DFT results

r2SCAN+rVV10 run on H-covered Si(001)-2×1 with unrebonded SB steps, reaction SiH3(g) + H* → SiH4(g) (abstraction by a radical) at a surface Si atom at a step's edge, 4.73 nm² cell finished: d(Si–H) at the TS (bond formed) = 2.02 angstrom, R(Si-H) in the transition-state geometry, bond broken = 1.58 angstrom, lower bound on ν_imag at the transition state = 292 cm^-1